GeTe [Pnma] was studied in r2SCAN+rVV10, where its bulk modulus equals 25 GPa. Experiment gives GeTe (R3m) a bulk modulus of 49.9 GPa.
Rh2BiSb [P21/m] (no spin) was studied in r2SCAN, where its bulk modulus equals 131 GPa.
RbTl3PbTe3 [C2/m] was studied in r2SCAN+rVV10, where its bulk modulus equals 28 GPa.
Within r2SCAN, D019 GdAl<sub>3</sub> is found to have a bulk modulus of 72 GPa.